Calculated properties

hybrid DFT (HSE06) run on ordered GeSe0.5S0.5, two-dimensional (2D) nanosheet finished: theoretical band gap = 1.54 eV
PBEsol+D3(BJ) run on beta-Si3N4(0001) slab, 4.4 Å film (remark: doubtful: it includes the strain energy of another functional's geometry) finished: γ_surf = 3.34 J m⁻² [measured: Si3N4 (phase not stated): mean surface energy = 1.8 J/m² (clean powder surface)]
DFT (PBE) run on Sn3GeO8 (P2/m), neutral Ge-on-Sn antisite (site 1 of 2), 24-atom cell finished: theoretical energy gap between occupied and unoccupied states = 0.039 eV
DFT (r2SCAN) run on SiGeS4O12 (P-1, No. 2) finished: density ρ = 3.080 g cm⁻³, mean NN distance = 1.578 angstrom, cell parameter a = 4.830 angstrom, unit-cell parameter b = 6.646 angstrom, lattice parameter c = 7.071 angstrom, Ge–neighbour distance averaged over the 6 closest atoms = 1.885 angstrom